First-principles data

r2SCAN meta-GGA predicts that a Nb dopant on a Ge site in chalcopyrite-type ZnGeP2 (1-in-8 replacement) has a lattice parameter a of 5.452 Å, a unit-cell edge length c of 10.84 Å, an average distance from the dopant site to its 4 nearest neighbors of 2.414 Å and a relative variation of the volume per atom of 1.138 %.

SevenNet-0 (machine-learned potential) predicts that YSc2Pd3 (P4/mmm, No. 123) has an elastic stiffness coefficient c44 of 22.25 GPa, a ν_VRH of 0.427, a v_L (polycrystal) of 4.187 km s⁻¹, a speed of sound (shear waves, polycrystal) of 1.496 km s⁻¹ and a Debye temperature (elastic) of 188.0 K.

r2SCAN meta-GGA gives the neutral Ni vacancy (next to 4 Fe, 4 Ni and 4 Pt) in Fe4Pt3Ni5 (P4/mmm, No. 123) (48 atoms/cell) an avg. 1NN radial relaxation around the defect (+ outward, − inward) of -0.014 Å and a maximum displacement of a host atom from its unrelaxed position of 0.074 Å.

DFT (PBEsol) gives a Zr dopant on a Ti site in Ti6Rh7Al16 (Fm-3m, No. 225) (1-in-6 replacement) a density of states N(E) averaged over approximately E_F ± 0.4 eV of 0.550 states/eV per atom.

OFR2 gives a Cl dopant on a Se site (site 2 of 8) in Pt5Se8Te2 (P3m1, No. 156) (1-in-32 replacement) a density of states N(E) averaged over approximately E_F ± 0.4 eV of 0.337 states/eV per atom.

DFT (PBEsol) gives Ti2CoAl (R3m, No. 160) a formation enthalpy of -0.11 eV per atom.

HSE06 hybrid DFT gives InGaAl4N2P4 (Cm, No. 8) an In–neighbour distance averaged over the 4 closest atoms of 2.390 Å and a Ga–neighbour distance averaged over the 4 closest atoms of 2.222 Å.

DFT (PBEsol) predicts that ScNbP (010) (Pnma, No. 62) (10.6 Å thick layer) has a surface energy of 2.28 J m⁻².

HSE06+D3(BJ) predicts that the neutral Se vacancy (site 1 of 3) in Mo4S4Se3Te (Cm, No. 8) (24 atoms/cell) has a computed max. energy gap near E_F of 0.266 eV, a computed gap between the highest occupied and lowest unoccupied levels of 0.266 eV, a total spin magnetic moment of the cell of 0.000 μB and a max. atomic spin moment m_s of 0.026 μB.

r2SCAN meta-GGA gives Pd8Au2Te (C2/m, No. 12) a lattice parameter a of 14.28 Å, a b-axis lattice constant of 4.118 Å, a unit-cell edge length c of 6.124 Å, a D_calc of 13.02 g/cm^3, an average nearest-neighbour interatomic distance of 2.757 Å and a β angle of the conventional unit cell of 103.4 degrees.

optB88-vdW predicts that Cu3SbTe4 (I-42m, No. 121) has a density of states N(E) averaged over approximately E_F ± 0.4 eV of 0.408 states/eV per atom.

DFT (PBEsol) gives WCr5 (100) (C2/m, No. 12) (8.6 Å thick layer) a density of states N(E) averaged over approximately E_F ± 0.2 eV of 0.944 states/eV per atom.